| Crystal | Space group | observed | Theory | Remark | K/G | Longitudinal speed of sound [km/s] | Transverse speed of sound [km/s] | Average sound velocity [km/s] | Debye temperature [K] | Minimum lattice thermal conductivity [W/(m K)] |
|---|---|---|---|---|---|---|---|---|---|---|
| SnP2O7 | P-1 | - | DFT-r2SCAN | - | 1.44 | 4.86 | 2.92 | 3.23 | 403 | 1.0 |
| NdNiO₂ | P4/mmm | - | r2SCAN+U | metallic, and in good metals electrons carry most of the heat | 1.99 | 5.98 | 3.28 | 3.66 | 468 | 1.3 |
| Y₄SiN₃ | P6₃/mmc | - | DFT-r2SCAN | metallic, and in good metals electrons carry most of the heat | 1.45 | 7.02 | 4.20 | 4.65 | 541 | 1.3 |
| CdGeN₂ | Pna2₁ | - | DFT-r2SCAN | - | 2.15 | 6.25 | 3.35 | 3.74 | 472 | 1.3 |
| MgAl₂O₄ | R3m | MgAl2O4 (Fd-3m): longitudinal speed of sound = 10 km/s (298 K); MgAl2O4 (spinel, Fd-3m): transverse speed of sound = 5.494 km/s (single crystal, 298 K, Hill average from single-crystal elastic constants), Debye temperature = 861.4 K (single crystal, 298 K, from elastic constants, Hill average from single-crystal elastic constants) | DFT-r2SCAN | - | 1.81 | 9.83 | 5.54 | 6.16 | 869 | 2.6 |
| CuNi5S8 | F-43m | - | DFT-r2SCAN | metallic, and in good metals electrons carry most of the heat | 2.48 | 5.82 | 2.98 | 3.34 | 400 | 1.1 |
| π-YBO₃ | - | - | DFT-r2SCAN | - | 1.72 | 8.33 | 4.76 | 5.29 | 711 | 2.0 |
| LaVNiP₂ | I-4m2 | - | DFT-r2SCAN | metallic, and in good metals electrons carry most of the heat | 2.01 | 5.48 | 3.00 | 3.34 | 384 | 0.95 |
| YP₂O₇ | Pa-3 | - | DFT-r2SCAN | metallic, and in good metals electrons carry most of the heat | 3.43 | 6.99 | 3.20 | 3.61 | 416 | 1.1 |
| SrRh₃Zn₂ | P6/mmm | - | DFT-r2SCAN | metallic, and in good metals electrons carry most of the heat | 2.38 | 4.87 | 2.53 | 2.83 | 325 | 0.82 |
| Zr₃CoNiPdAl₃ | P-6 | - | DFT-r2SCAN | metallic, and in good metals electrons carry most of the heat | 2.22 | 5.97 | 3.17 | 3.54 | 415 | 1.1 |
| BaLaCuTe₃ | Cmcm | - | r2SCAN+rVV10 | - | 2.88 | 3.02 | 1.47 | 1.65 | 153 | 0.32 |